First-principles data

Au2Ag2SnSb in R3m, No. 160 by SG4 → mean atomic volume 21.9 Å³ per atom
Ti3TaSn2 in P-3m1, No. 164 by rev-vdW-DF2 (remark: doubtful: it includes the strain energy of another functional's geometry) → ΔEf -0.20 eV per atom
LiTaOsPb in F-43m by WC (remark: without LO-TO splitting) → highest Γ-point phonon frequency 390 cm-1
Cs2K2BeBi2 in R3m, No. 160 by PET-OMat-S (machine-learned potential) → mean atomic volume 49.6 Å³ per atom